DFT results

1. Mg15Zn4O19 [R-3]: HSE06 mean atomic volume 9.4 Å^3/atom